{"compound": "Al2Au2Sr (100)", "space_group": "#139", "system": "film thickness 4.3 Å", "method": "HSE06 hybrid DFT", "mean density of states in a window of roughly ±0.2 eV centred on E_F [states/eV per atom]": 0.637}
{"compound": "SnNb5", "space_group": "#65", "method": "r2SCAN meta-GGA", "mean density of states in a window of roughly ±0.2 eV centred on E_F [states/eV per atom]": 0.799}
{"compound": "GaAg6Au5", "system": "(001) film, thickness ≈ 12 Å, indexed as {110} in the underlying tetragonal cell", "method": "HSEsol", "remark": "doubtful", "mean density of states in a window of roughly ±0.2 eV centred on E_F [states/eV per atom]": 0.283}
{"compound": "MoV10 (100)", "space_group": "#12", "system": "film thickness 15.9 Å", "method": "r2SCAN+D3(BJ)-ATM", "mean density of states in a window of roughly ±0.2 eV centred on E_F [states/eV per atom]": 1.287}
{"compound": "CuPtCo (100)", "space_group": "#107", "system": "film thickness 10.6 Å", "method": "r2SCAN meta-GGA", "mean density of states in a window of roughly ±0.2 eV centred on E_F [states/eV per atom]": 0.714, "spin polarisation of the electronic states near the Fermi level [%]": -49.28, "highest spin magnetic moment among all atomic sites [μB]": 2.105}
{"compound": "ScAsTe (100)", "space_group": "#129", "system": "film thickness 9.7 Å", "method": "v2-sregTM", "mean density of states in a window of roughly ±0.2 eV centred on E_F [states/eV per atom]": 0.484}
{"compound": "Zn4Ba3Ge2 (110)", "space_group": "#12", "system": "film thickness 16.5 Å", "method": "HSE06 hybrid DFT", "mean density of states in a window of roughly ±0.2 eV centred on E_F [states/eV per atom]": 0.469}
{"compound": "Cu2O", "space_group": "P43212", "system": "(101) surface, 3.5 Å film", "method": "vdW-DF2", "mean density of states in a window of roughly ±0.2 eV centred on E_F [states/eV per atom]": 0.643}
{"compound": "MnTiS4", "space_group": "#10", "system": "sheet, 1-layer", "method": "rVV10", "mean density of states in a window of roughly ±0.2 eV centred on E_F [states/eV per atom]": 0.208, "spin polarisation of the electronic states near the Fermi level [%]": -50.98, "highest spin magnetic moment among all atomic sites [μB]": 2.713}
{"compound": "ScPdGa", "space_group": "Pnma", "system": "(001) surface, 7.5 Å film", "method": "DFT-LDA", "mean density of states in a window of roughly ±0.2 eV centred on E_F [states/eV per atom]": 0.827}
{"compound": "Ga2RuY6 (10-10)", "space_group": "#189", "system": "film thickness 6.7 Å", "method": "r2SCAN meta-GGA", "mean density of states in a window of roughly ±0.2 eV centred on E_F [states/eV per atom]": 1.193}
{"compound": "Al2RhFe (110)", "space_group": "#123", "system": "film thickness 4.1 Å", "method": "BEEF-vdW", "mean density of states in a window of roughly ±0.2 eV centred on E_F [states/eV per atom]": 0.547, "spin polarisation of the electronic states near the Fermi level [%]": -8.35, "highest spin magnetic moment among all atomic sites [μB]": 2.250}